Simulation summary

Task: estimate the HSE06 ΔSCF on r2SCAN+rVV10 geometries result for a surface Hf atom (bonded to 6 O, and to Cl of the adsorbate; 3.1 Å below the adsorbate-free surface's top heavy atom) beside intact adsorbed SnCl4 on am-HfO2 with a surface OH concentration of 6.7 per nm² (adsorption density 0.84 nm⁻²) (remark: its lab check passed, but had no case like this; one small patch, and a learned potential made the glass; its calibration, in a metal, may not carry over; less sure for a transition metal in a compound).
Answer: core-level Hf 4f7/2 binding energy (from the vacuum level of the adsorbate-free surface, calibrated to one measured line) 21.10 eV